DFT results

According to LDA, monoclinic ordered In0.25Ga0.75Te0.5Se0.25S0.25 [Cm, No. 8] (remark: doubtful: it includes the strain energy of another functional's geometry) has an energy of mixing from In4Te2SeS and Ga4Te2SeS in the Cm structure of 31.73 meV/atom.